Computed values

compound	case	functional	remark	surface density of contacts between the film's Hf and the electrode's O [per nm²]	shortest Hf(film)–O(electrode) distance [angstrom]	interatomic distance averaged over Hf(film)···O(electrode) contacts [angstrom]	surface density of contacts between the film's O and the electrode's Sr [per nm²]	shortest O(film)–Sr(electrode) distance [angstrom]	interatomic distance averaged over O(film)···Sr(electrode) contacts [angstrom]
HfO2(001) thin-film capacitor (polar Pca21 phase, SrO-terminated SrVO3(001) electrodes, short-circuited)	8 cation planes thick, cubic perovskite SrVO3 strained to fit the film, abrupt single-domain model, polarization counted from cubic fluorite, at the interface that the polarization points toward	r²SCAN+rVV10	not checked against measurements; the electrode is strained by up to 7.2%	7.6	2.04	2.04	7.6	2.46	2.46